DFT results

Al1 Cu2 Ni2 [I4/mmm, tetragonal], +2% biaxial strain in the (001) plane, other dimensions held by DFT (r2SCAN) -> wavenumber of the lowest-lying optical phonon at the Brillouin zone centre (negative if imaginary) 154.5 cm-1